At the r2SCAN+U level, the (110) surface of RbCrV2O7 [P21/c] shows an ionization potential of 5.90 eV.
According to r²SCAN, the (110) surface plane of CoCuLi₂O₄ [Imma] has an ionization potential of 4.98 eV.
At the r2SCAN+U level, the (001) surface plane of Cl₄CsMnTl [P4/nmm] shows an ionization potential of 5.16 eV.
According to r2SCAN+U, the (211) surface plane of CaCu₂O₄ [I4₁/a] has an ionization potential of 5.74 eV.
According to r²SCAN, the (0001) surface plane of CsO₃Pd₂ [R3̄m] has an ionization potential of 1.00 eV.
According to r²SCAN, the (010) surface plane of AlLiSe₂ [Pna2₁] has an ionization potential of 6.44 eV.
According to r²SCAN, the (001) surface of Dy2HfS5 [Pnma] (remark: 4f levels left out) has an ionization potential of 6.43 eV.
At the r²SCAN level, the (110) surface plane of Ga₂Se₂Te [I4₁md] shows an ionization potential of 5.64 eV.
At the r2SCAN+rVV10 level, the (110) surface plane of P₂S₆Tl₂ [Immm] shows an ionization potential of 5.93 eV.
At the r2SCAN+rVV10 level, the (101) surface plane of Cd₂SiTe₄ [I4̄2m] shows an ionization potential of 5.51 eV.
At the r²SCAN level, the (101̄1) surface plane of BaMg₂P₂ [P3̄m1] shows an ionization potential of 3.75 eV.
At the r²SCAN level, the (023) surface of karrooite (MgTi2O5) [Cmcm] shows an ionization potential of 7.13 eV.
According to r2SCAN+rVV10, the (100) surface plane of thiogallate-type Al₂CdS₄ has an ionization potential of 6.65 eV.
According to r²SCAN, the (101̄) surface plane of CuO₆V₂ [P1̄] has an ionization potential of 7.41 eV.
According to r²SCAN, the (102) surface plane of Ga₄GeSb₂Se [I4̄2m] has an ionization potential of 4.91 eV.
According to r²SCAN, the (110) surface plane of BaP₂Si [I4̄2d] has an ionization potential of 4.17 eV.
According to r²SCAN, the (110) surface plane of AgCd₂InS₄ [Pmn2₁] has an ionization potential of 6.03 eV.
At the r²SCAN level, the (010) surface plane of AsInSeZn [Pmn2₁] shows an ionization potential of 5.20 eV.
At the r²SCAN level, the (010) surface plane of BaN₂Si [Cmce] shows an ionization potential of 1.66 eV.
At the r²SCAN level, the (110) surface plane of Al₂BiP [I4̄2d] shows an ionization potential of 5.11 eV.
According to r²SCAN, the (110) surface plane of AlNdO₄Sr [I4mm] (remark: 4f levels left out) has an ionization potential of 5.76 eV.
At the r2SCAN+U level, the (10-2) surface of Li2NiMn(PO4)2 [P21/m] shows an ionization potential of 5.74 eV.
At the r2SCAN+U+rVV10 level, the (101̄0) surface plane of Mn₃Ni₂O₈ [P6₃mc] shows an ionization potential of 6.69 eV.
According to r²SCAN, the (116) surface of In2GaAs3 [I-4m2] has an ionization potential of 5.12 eV.
According to r²SCAN, the (110) surface plane of MgS [F4̄3m] has an ionization potential of 6.59 eV.
At the r2SCAN+rVV10 level, the (301̄) surface plane of ordered Cd₀.₅Zn₀.₅Te₀.₂₅S₀.₇₅ [C2] shows an ionization potential of 5.95 eV.
According to r²SCAN, the (210) surface plane of Au₄O₄STe [P2₁3] has an ionization potential of 6.31 eV.
At the r²SCAN level, the (010) surface plane of ClNSi [Pca2₁] shows an ionization potential of 7.72 eV.
According to r2SCAN+rVV10, the (0001) surface plane of K₂O₃S [P3̄m1] has an ionization potential of 3.65 eV.
According to r²SCAN, the (100) surface plane of AlTa₄Te₈ [F4̄3m] has an ionization potential of 4.71 eV.
According to r²SCAN, the (110) surface plane of Al₂InP₃ [Cmc2₁] has an ionization potential of 5.80 eV.
At the r2SCAN+rVV10 level, the (0001) surface plane of corundum-type In₂S₃ shows an ionization potential of 6.96 eV.